crystal & functional & result \\
\hline
I4/mcm Ni2B(101) on P63/mmc Ru(10-11), fit 4 & r2SCAN+rVV10 & work of separation 4.96 J/m^2; minimum atom–atom distance between film and substrate 2.11 Å; contact potential difference -0.0820 eV \\
Fm-3m LaTe(100) on P213 RhSi(100) & r2SCAN+rVV10 & work of separation 2.02 J/m^2; minimum atom–atom distance between film and substrate 2.79 Å; contact potential difference -1.84 eV \\
trigonal CaCd$_2$As$_2$(10$\bar{1}$1) deposited on cubic PbS(100), fit 3 & r2SCAN+rVV10 & work of separation 0.640 J/m^2; minimum atom–atom distance between film and substrate 2.66 Å; dipole-induced potential shift at the interface 0.119 eV \\
rhombohedral Sr$_2$NBr(10$\bar{1}$4) deposited on monoclinic Pb$_2$O$_3$(10$\bar{1}$) & r2SCAN+rVV10 & work of separation 1.31 J/m^2; minimum atom–atom distance between film and substrate 1.48 Å; dipole-induced potential shift at the interface -1.68 eV \\